[r2SCAN meta-GGA] Hf7SiO16 (P-1): E(VB) − E(VB−1) = 0.01 eV